crystal & symmetry & system & functional & electron work function [eV] \\
\hline
PdNa2P & Cmcm & (110) facet & r2SCAN+rVV10 & 2.7 \\
InV5C2 & Immm & (013) facet & r²SCAN & 3.9 \\
FeCo5 & P-3m1 & (10-12) surface & r²SCAN & 4.8 \\
Pt2Y5O12 & C2/m & (11-2) facet & r²SCAN & 5.4 \\